Calculated properties

| compound | system | theory | remark | closest bonding distance of adsorbate O to surface W [Å] |
|---|---|---|---|---|
| AlMe2(OiPr) adsorbed on bare W(110) | coverage 0.88 per nm², intact | rev-vdW-DF2 | at best metastable, as a reacted form is lower in r2SCAN+rVV10 | 2.10 |